Calculated properties

We ran HSE06 hybrid DFT on Al2Ir in Pmmm (remark: doubtful: it includes the strain energy of another functional's geometry) and found that its formation energy is -0.8 eV per atom. We ran HSE06 hybrid DFT on Y4AsTe3 in Cmmm (remark: doubtful: it includes the strain energy of another functional's geometry) and found that its formation energy is -1.6 eV per atom. We ran RPA@r2SCAN on In2Te5 in I4/m and found that its formation energy is -0.3 eV per atom. Experiment gives In2Te5 (phase not stated) a formation enthalpy of -0.2596 eV/atom (298.15 K). We ran SCAN+rVV10 on ZnIn2GeO6 in R-3 and found that its formation energy is -1.8 eV per atom. When Ga3AlNSb3 in Pm is calculated with SOGGA11, the formation energy is 0.0 eV per atom. When Nb2SnSe6 in P-3m1 is calculated with rVV10, the formation energy is -0.6 eV per atom. When Mg4PtAgGe2 in P-6m2 is calculated with BEEF-vdW, the formation energy is -0.2 eV per atom. When In3Ga2Al2Sb7 in I-4m2 is calculated with GGA-PBEsol, the formation energy is -0.1 eV per atom.